Computed values

At the revTPSS level, tetragonal Ba₂GeO₆Zr (P4/mmm, tetragonal) shows a calculated band-gap energy of 2.95 eV. At the PBEsol+DMFT level, tetragonal BaCo₂Ga₂ (I4/mmm, tetragonal) shows a maximum dynamically screened moment of a d shell in the paramagnetic state of 0.188 μ_B, a maximum equal-time d-shell moment of 1.419 μ_B and a quasiparticle mass renormalisation of 1.361. At the HSE06 level, tetragonal Cu₂MgSiTe₄ (I4̄2m, tetragonal) shows a formation enthalpy of -0.41 eV per atom. At the GFN1-xTB (tight binding) level, InAl2P2As (P3m1) shows an elastic modulus C44 of 17.46 GPa, a νH of 0.337, an estimated Vickers hardness (empirical correlation) of 3.617 GPa, a speed of sound (longitudinal, polycrystalline) of 5.144 km s⁻¹, an isotropic aggregate VS of 2.552 km s⁻¹ and a Debye temperature derived from elastic moduli of 299.8 K. According to r²SCAN, monoclinic InN₆Y₅ (P2/m, monoclinic) has an average Y-site bond length (6 nearest neighbors) of 2.429 Å. According to SOGGA, monoclinic ordered Cd₀.₄Hg₀.₆Se₀.₄Te₀.₂S₀.₄ (Pm, monoclinic) (at 4.5 GPa) has a calculated band-gap energy of 0.00 eV. According to RPA@r²SCAN, hexagonal IrSi (P6₃/mmc, hexagonal) has a formation enthalpy of -0.45 eV per atom. Experimentally, IrSi (Pnma) has a formation enthalpy of -128 kJ/mol (298 K). At the HSE06 level, orthorhombic ordered In₀.₈Al₀.₂P₀.₈Sb₀.₂ (Imm2, orthorhombic) shows a calculated band-gap energy of 0.99 eV.